crystal; case; method; remark; result
Si(nPr)Cl3 adsorbed on amorphous HfO2 with 6.7 OH per nm²; 0.84 intact molecules per nm²; r²SCAN+rVV10; "not checked against measurements; one small patch, and a learned potential made the glass; at best metastable, as a reacted form is lower in r2SCAN+rVV10"; E_ads (negative for stable adsorption) -0.93 eV
Si2H6 on an initially clean (100) surface of TiN; 0.86 intact molecules per nm²; RPBE; the same calculation in r2SCAN+rVV10 missed its lab check; E_ads (negative for stable adsorption) 0.09 eV
Hf(OiPr)4 adsorbed on Si(100)-(2×1), with one OH and one H on each dimer, and every OH on the same side of the row; coverage 0.42 per nm², intact; HSE06-D3//r²SCAN+rVV10; "not checked against measurements; counts from the monomer, though the vapour can be largely dimers"; E_ads (negative for stable adsorption) -1.46 eV
NH2 adsorbed on α-cristobalite SiO2(101) with 4.9 F per nm²; coverage 0.61 per nm², intact; HSE06-D3//r²SCAN+rVV10; not checked against measurements; E_ads (negative for stable adsorption) -0.27 eV
HfCl4 on an initially clean (110) surface of InAs; 0.64 intact molecules per nm²; r²SCAN+rVV10; this method missed its lab check; E_ads (negative for stable adsorption) -1.25 eV
AlMe2Cl adsorbed on amorphous Si2N2O with 1.7 NH2, 3.4 OH and 3.4 NH per nm²; 0.85 intact molecules per nm²; rev-vdW-DF2//r²SCAN+rVV10; "not checked against measurements; one small patch, and a learned potential made the glass; counts from the monomer, though the vapour can be largely dimers; the surface is metastable, as it has a lower form"; E_ads (negative for stable adsorption) -1.43 eV
pyridine adsorbed on Ge(100)-(2×1), with one OH and one H on each dimer, and every OH on the same side of the row; coverage 0.78 per nm², intact; rev-vdW-DF2//r²SCAN+rVV10; not checked against measurements; E_ads (negative for stable adsorption) -0.67 eV
MoO2Cl2/GaN(0001) with NH2 and NH3 on the top-layer Ga atoms in a 3:1 ratio; 0.95 intact molecules per nm²; HSE06-D3//r²SCAN+rVV10; "not checked against measurements; the slab has an unscreened polarization field"; E_ads (negative for stable adsorption) -0.81 eV
HMe-amd adsorbed on Si-terminated CoSi2(111); HMe-amd: N,N'-dimethylacetamidine; rev-vdW-DF2; this method missed its lab check; "adsorption energy (negative values indicate binding) -1.53 eV; formation energy E_f with respect to gaseous CH4, NH3 and H2 3.01 eV"
MoOF adsorbed on Mo(110) precovered with 8.9 C per nm²; 1.12 nm² cell; rev-vdW-DF2; "this method missed its lab check on clean surfaces; the surface itself rearranges; the layer rearranges into a higher form than its reference, and a lower one may exist; an adsorbed state may be short-lived; the layer has a lower arrangement that the search missed; may include a further rebuilding of the surface"; "adsorption energy (negative values indicate binding) -6.53 eV; change in adsorption energy relative to the clean surface (positive = weaker binding) -0.93 eV"
AlMe2Cl adsorbed on fluorinated α-Al2O3(0001), with 15.3 bridging F per nm²; 0.73 intact molecules per nm²; ωB97M-V//r²SCAN+rVV10; "not checked against measurements; counts from the monomer, though the vapour can be largely dimers"; E_ads (negative for stable adsorption) -0.45 eV
C2H4 adsorbed on hydroxylated anatase TiO2(001), with 4.7 terminal OH per nm²; coverage 0.78 per nm², intact; RPBE-D3//r²SCAN+rVV10; "not checked against measurements; the real surface's reconstruction is left out"; E_ads (negative for stable adsorption) -0.41 eV
SiH4 on the Si-terminated TiSi2(111) slab (Strukturbericht C54, initial Ti adatom density 17.6 per nm²); surface cell area 1.36 nm²; RPBE//rev-vdW-DF2; "the same calculation in rev-vdW-DF2 missed its lab check on clean surfaces; an adsorbed state may be short-lived; it may split as it lands"; adsorption energy (negative values indicate binding) -0.05 eV
N,N'-diisopropyl-N'',N''-dimethylguanidine adsorbed on bare Cu(111); coverage 0.67 per nm², intact; vdW-DF2; the same calculation in r2SCAN+rVV10 missed its lab check; E_ads (negative for stable adsorption) -0.68 eV
Ru(C6H6)(chd) adsorbed on Ru(0001) precovered with 7.5 H per nm²; 1.59 nm² cell, chd: 1,3-cyclohexadiene; RPBE//rev-vdW-DF2; the same calculation in rev-vdW-DF2 missed its lab check on clean surfaces; "adsorption energy (negative values indicate binding) 0.40 eV; change in adsorption energy relative to the clean surface (positive = weaker binding) 0.20 eV"
benzotriazole adsorbed on Co(0001), with a full layer of H in fcc hollows; 1.19 intact molecules per nm²; r²SCAN+rVV10; not checked against measurements; E_ads (negative for stable adsorption) -0.75 eV
C2H2* on Si/Ti-terminated Ti5Si3(0001); -; optB88-vdW//rev-vdW-DF2; "the same calculation in rev-vdW-DF2 missed its lab check; the program warned about an electronic state"; "adsorption energy (negative values indicate binding) -4.22 eV; E_form using CH4 gas and H2 gas as references 0.21 eV"
EtOH adsorbed on hydroxylated wurtzite ZnO(0001), with 5.6 bridging OH per nm²; 0.92 intact molecules per nm²; HSE06-D3//r²SCAN+rVV10; "not checked against measurements; the slab has an unscreened polarization field; at best metastable, as a reacted form is lower in r2SCAN+rVV10; a bond of the surface opens"; E_ads (negative for stable adsorption) -1.25 eV
Cu(acac)2 adsorbed on Al-terminated θ-CuAl2(001) precovered with 1.1 acac per nm²; 1.83 nm² cell, acac: acetylacetonate; optB88-vdW//rev-vdW-DF2; "the same calculation in rev-vdW-DF2 missed its lab check on clean surfaces; it may split as it lands"; adsorption energy (negative values indicate binding) -5.24 eV
freestanding MoS2 monolayer with adsorbed Cr(CO)6; 0.72 intact molecules per nm²; RPBE-D3//r²SCAN+rVV10; not checked against measurements; E_ads (negative for stable adsorption) -0.40 eV
PH3* on Ni/Si-terminated NiSi(111); -; RPBE//rev-vdW-DF2; the same calculation in rev-vdW-DF2 missed its lab check; adsorption energy (negative values indicate binding) -0.32 eV
N2H4 adsorbed on Ir(111) precovered with 3.9 NH per nm²; 1.03 nm² cell; r²SCAN+rVV10//rev-vdW-DF2; "the same calculation in rev-vdW-DF2 missed its lab check on clean surfaces; the layer has a lower arrangement that the search missed; the search may have missed a lower arrangement of the layer"; "adsorption energy (negative values indicate binding) -1.46 eV; change in adsorption energy relative to the clean surface (positive = weaker binding) 0.53 eV"
BuSH adsorbed on bare Cu2O(111); 0.81 intact molecules per nm²; RPBE-D3//r²SCAN+rVV10; not checked against measurements; E_ads (negative for stable adsorption) -1.96 eV
SiH2(NEt2)2 adsorbed on bare monoclinic ZrO2(-111); coverage 0.75 per nm², intact; RPBE-D3//r²SCAN+rVV10; not checked against measurements; E_ads (negative for stable adsorption) -1.61 eV